DFT results

We ran HISS on Fe2HfPd9 [P-3m1, no. 164] (remark: not the ground state) and found that its volume per atom is 15.0 Å³ per atom.
When CdGeNa2S3Se [Cm, no. 8] is calculated with GGA-PBEsol, the volume per atom is 21.5 Å³ per atom.
We ran rev-vdW-DF2 on CuNi4Rh3 [P4/mmm, no. 123] (at the lattice parameters of Rh3CuAl4) and found that its net spin moment is 0.18 μ_B/atom.
When AuHfInNb3 [P1, no. 1] is calculated with HSE, the DOS within ~0.4 eV of EF is 0.603 states/eV per atom.
We ran r²SCAN on BaPdSr3 [I4mm, no. 107] and found that its DOS within ~0.2 eV of EF is 0.664 states/eV per atom, its direction-averaged Drude plasma frequency is 1.692 eV, its Drude ħω_p (ab-plane component) is 1.591 eV, its Drude plasma energy ħω_p along the c axis is 1.877 eV, its mean ρ0 × λ over crystal directions is 49.83 10⁻¹⁶ Ω m² and its basal-plane ρλ is 56.46 10⁻¹⁶ Ω m².
We ran r²SCAN on Br2ClI3Rb2Zr [Cm, no. 8] (remark: doubtful: the cell and its end members may not have kept one structure) and found that its formation energy referenced to the I4mm phases of Rb2ZrClBr5 and Rb2ZrClI5 is -6.620 meV atom⁻¹.
We ran SevenNet-l3i5 (machine-learned potential) on K5PS [P4/mmm] and found that its G_VRH is 9.56 GPa, its polycrystalline Young's modulus (Hill) is 24.14 GPa, its elastic tensor component C11 is 31.83 GPa, its elastic tensor component C12 is 8.39 GPa, its elastic tensor component C13 is 11.92 GPa and its elastic tensor component C33 is 24.65 GPa.
When CSi5 [P3m1, no. 156] (+1.6% biaxial strain parallel to (0001), zero out-of-plane strain) is calculated with HSE, the DOS within ~0.2 eV of EF is 0.015 states/eV per atom, the strain-induced change in total energy is 6.734 meV atom⁻¹ and the mean in-plane stress σ∥ (positive = tensile) is 3.915 GPa.
When CuNiO2 [C2/m, no. 12] ((001) in-plane biaxial strain of -1%) is calculated with N12, the DOS within ~0.2 eV of EF is 0.332 states/eV per atom, the mean Fermi velocity ⟨vF⟩ is 2.456 10⁵ m/s, the spin polarization near the Fermi level is 89.49 %, the largest local spin magnetic moment μ_spin is 1.029 μ_B, the strain-induced change in total energy is 0.941 meV atom⁻¹ and the mean in-plane stress σ∥ (positive = tensile) is -2.571 GPa.
When Pb3Si5 [I-42m, no. 121] is calculated with HSE, the elastic tensor component C44 is 50.67 GPa, the ν (Hill average) is 0.223, the polycrystalline longitudinal sound velocity is 4.376 km s⁻¹, the speed of sound (shear waves, polycrystal) is 2.614 km s⁻¹ and the Debye temperature from elastic constants is 288.2 K.
We ran r²SCAN on Ca4IrN4Rh2Ru [Fmmm, no. 69] and found that its computed bandgap is 0.00 eV.
When ordered Ge0.75Si0.25 [Pmma, no. 51] is calculated with SOGGA11 (remark: without LO-TO splitting), the highest Γ-point phonon frequency is 389 cm-1.
We ran LAK on Au2InPd [Fm-3m, no. 225] and found that its DOS within ~0.2 eV of EF is 0.343 states/eV per atom, its mean Fermi velocity ⟨vF⟩ is 11.37 10⁵ m/s and its relative energy E_rel (reference: P4/mmm structure) is 39.53 meV atom⁻¹.
We ran r²SCAN on CaRh3InGe [P-6m2] and found that its volume per atom is 18.5 Å³ per atom.
When SnGeSi [P3m1] (+2% biaxial strain in the (0001) plane) is calculated with r²SCAN, the DOS within ~0.2 eV of EF is 0.037 states/eV per atom, the strain-induced change in total energy is 9.159 meV atom⁻¹ and the mean in-plane stress σ∥ (positive = tensile) is 2.751 GPa.
When YbPdCu4 [F-43m] is calculated with MS1, the volume per atom is 13.7 Å³ per atom.
When Cd2SSe2Zn [Imm2, no. 44] is calculated with HLE16, the average electronic part of the relative permittivity is 4.892 and the zero-frequency electronic refractive index (directional average) is 2.212.
When Co2P2O7 [C2/m] is calculated with GW (G₀W₀@HSE06), the computed bandgap is 6.21 eV.
We ran r²SCAN on As2Cs5Cu [R-3m, no. 166] and found that its direction-averaged hole mass mh (harmonic mean) is 0.884 m_0 and its max. Γ phonon freq. (computed cell) is 258.5 cm-1.
When ordered LaAgSb0.5P0.5 [P-6m2, no. 187] is calculated with PET-OMat-S (machine-learned potential), the compression modulus is 68 GPa.
We ran r²SCAN on GaTaO4 (gallium orthotantalate) [Cmmm, no. 65] (+3% axial strain in the [100] direction) and found that its lattice parameter along the a axis is 6.679 Å, its b-axis lattice constant is 6.668 Å, its unit cell dimension c is 3.016 Å, its density is 7.779 g cm⁻³, its average nearest-neighbour interatomic distance is 1.998 Å and its shortest bond length from Ta to its first coordination sphere is 1.988 Å.
When MnPd8 [I4/mmm] is calculated with HSE, the net spin moment is 0.82 μ_B/atom.
We ran GGA-PBEsol on Ac2SeSBr2 [P-4m2] (+1% biaxial strain in the (001) plane) (remark: without LO-TO splitting) and found that its highest Γ-point phonon frequency is 208 cm-1.
We ran rVV10 on GePbSn [P3m1, no. 156] and found that its formation energy is 0.22 eV per atom.
We ran HSE on zinc-blende Si0.5Ge0.5 [F-43m, no. 216] (+2% biaxial strain parallel to (110), zero out-of-plane strain) and found that its computed bandgap is 1.04 eV. Measurements on Si0.5Ge0.5 (alloy, amorphous) find an optical gap of 1.45 eV (film, hydrogenated a-Si,Ge:H, about 50 at.% Ge, glow discharge, Tauc plot).
We ran DD-r²SCANH+SOC on Cl6Cs2InLi [P-3m1, no. 164] (+1.5% axial strain in the [1-100] direction) and found that its computed bandgap is 7.17 eV.
When BrClCs4H2 [P2/m, no. 10] (pressurized to 6 GPa) is calculated with r²SCAN, the volume per atom is 28.7 Å³ per atom.
We ran r²SCAN on Ba2CuO3 [Immm, no. 71] (-1% axial strain in the [001] direction) and found that its min. optical phonon freq. at Γ (imag. as negative) is 89.30 cm-1.
We ran PBEsol+DMFT on TiN (titanium(III) nitride) [P-6m2, no. 187] and found that its largest screened d-shell local moment in the paramagnetic phase is 0.219 μ_B, its largest instantaneous d-shell magnetic moment is 1.431 μ_B and its quasiparticle mass enhancement factor m*/mb is 1.289.
When O6SSb2 [C2/c, no. 15] (-2.25% biaxial strain parallel to (010), zero out-of-plane strain) is calculated with r²SCAN, the average nearest-neighbour interatomic distance is 1.702 Å, the shortest bond length from Sb to its first coordination sphere is 1.981 Å and the longest Sb–neighbour distance in the first coordination sphere is 2.172 Å.
We ran GGA-PBEsol on Au2SnTi [P4/mmm, no. 123] and found that its DOS within ~0.2 eV of EF is 0.679 states/eV per atom, its mean Fermi velocity ⟨vF⟩ is 3.875 10⁵ m/s, its G_VRH is 42.96 GPa, its polycrystalline Young's modulus (Hill) is 116.9 GPa, its elastic tensor component C11 is 186.8 GPa and its elastic tensor component C12 is 112.1 GPa.
When AlMnPtRh [F-43m, no. 216] (at the lattice parameters of MnCoPtAl) is calculated with HSE, the computed bandgap is 0.00 eV.